- P substituting for Si at the (114)[1-10] symmetric tilt grain boundary in C11b WSi2, substituting on the most compressed Si site, one solute atom per 0.82 nm²: r2SCAN (remark: not checked against measurements) segregation energy from a substitutional site in bulk WSi2 (negative if bound) -0.19 eV